Calculated properties

* α-quartz SiO2 [P3221], interstitial Ir, charge -1: DFT (r2SCAN) (remark: such values missed their lab check) initial-state O 1s binding-energy shift from the perfect crystal (one atom 3.2 Å from the defect's centre) -0.77 eV, initial-state O 1s binding-energy shift from the perfect crystal (one atom 3.3 Å from the defect's centre, the 3rd highest in value of 3 sorts there) -1.42 eV, initial-state O 1s binding-energy shift from the perfect crystal (one atom 3.3 Å from the defect's centre, the 2nd highest in value of 3 sorts there) -1.31 eV, initial-state O 1s binding-energy shift from the perfect crystal (one atom 3.3 Å from the defect's centre, the highest in value of 3 sorts there) -0.79 eV, initial-state O 1s binding-energy shift from the perfect crystal (mean over 2 atoms 3.7 Å from the defect's centre) -1.52 eV